GW (G₀W₀@r²SCAN) run on antifluorite sodium sulfide finished: calculated band gap = 4.8 eV
HSE run on HfSe2S (P21/m, monoclinic) finished: formation energy = -1.2 eV per atom
r²SCAN+rVV10 run on rubidium rhodium telluride Rb2Rh3Te6 (C2/m, monoclinic) finished: volume = 31 Å³ per atom
r²SCAN run on Hf5Sn3 (P63/mcm) finished: density = 11.91 g/cm³, energy above competing phases = -25 meV/atom, cohesive energy = 5.66 eV/atom, states at Fermi level = 0.45 per eV per atom
r²SCAN run on praseodymium nickel silicide Pr3Ni4Si4 (Immm, orthorhombic) (remark: 4f moments left out) finished: net magnetic moment = 0.0 μB per atom
Boltzmann equation in r²SCAN, with Li's mass set to 30 run on RbLiCdSe2 (I-4m2), temperature: 300, mass of: Li, mass: 30.0 finished: share of the lattice thermal conductivity that is tunnelling between modes at 300 K by the Boltzmann equation in r2SCAN, with one element's mass changed = 7.99 %, share of the heat-carrying phonons' scattering that is by four-phonon collisions at 300 K by the Boltzmann equation in r2SCAN, with one element's mass changed = 21.1 %, free path beyond which half of the heat is carried at 300 K by the Boltzmann equation in r2SCAN, with one element's mass changed = 12.7 nm, lattice thermal conductivity along a at 300 K by the Boltzmann equation in r2SCAN, with one element's mass changed = 1.30 W/(m K), lattice thermal conductivity along b at 300 K by the Boltzmann equation in r2SCAN, with one element's mass changed = 1.30 W/(m K), lattice thermal conductivity along c at 300 K by the Boltzmann equation in r2SCAN, with one element's mass changed = 0.62 W/(m K)
Boltzmann equation in r²SCAN+rVV10 run on Ga4SnSb2Se (I-4), temperature: 300 finished: mean lattice thermal conductivity at 300 K by the Boltzmann equation in r2SCAN = 9.05 W/(m K), lattice thermal conductivity in its worst direction at 300 K by the Boltzmann equation in r2SCAN = 8.43 W/(m K), ratio of the best direction's lattice thermal conductivity to the worst's at 300 K by the Boltzmann equation in r2SCAN = 1.11, mean width of the phonons, as a share of their frequency, at 300 K by the Boltzmann equation in r2SCAN = 1.00 %, share of the lattice thermal conductivity that is tunnelling between modes at 300 K by the Boltzmann equation in r2SCAN = 0.94 %
phonons alone in PBEsol, with the spins held in order, at 300 K run on K2NiF4-type Sr2VO4 finished: phonon-limited resistivity at 300 K = 39.78 μΩ cm
HSE run on α-potassium nitrate (Pnma, orthorhombic) finished: calculated least direct gap = 5.12 eV, density = 2.04 g/cm³, energy above competing phases = -135 meV/atom [observed: density 2.109 g/cm³ (specific gravity)]
r²SCAN run on Tl3VS4 (thallium vanadium sulfide) (I-43m, cubic) finished: formation energy = -0.7 eV per atom
r²SCAN+rVV10 run on μ-Nb6Co7 (R-3m, rhombohedral), (10-11) surface plane finished: surface energy = 3.0 J/m²
ensemble Monte Carlo (on r²SCAN's valleys corrected by HSE06, with an input set by hand) run on chalcopyrite magnesium germanium arsenide, bands: hse06, direction: fastest, kelvin: 300, field: 100, length: 50, height: 0.5 (remark: with an input chosen by hand) finished: maximum drift velocity of electrons = 1.73 10⁷ cm/s, field at which electrons reach 90% of their maximum velocity = 7.1 kV/cm, field at the electrons' peak velocity = 9.8 kV/cm, fall of the electrons' velocity between the field of its maximum and twice that field = 41 %, drift velocity of electrons at 100 kV/cm = 0.42 10⁷ cm/s, mean energy of electrons at 100 kV/cm = 0.554 eV
GGA-PBEsol run on lanthanum magnesium nitride La3MgN (Pm-3m, cubic), (111) surface plane finished: work function = 3.1 eV
r²SCAN+rVV10 run on silver zinc aluminum selenide AgZn2AlSe4 (I-42m, tetragonal), (102) surface plane finished: surface energy = 0.6 J/m²
r²SCAN run on manganese gallium germanide Mn2GaGe (P21, monoclinic), (10-2) surface plane finished: work function = 4.3 eV
r²SCAN+rVV10 run on Sb3Te2 (R-3m, rhombohedral) finished: shear modulus = 5 GPa, Young's modulus = 15 GPa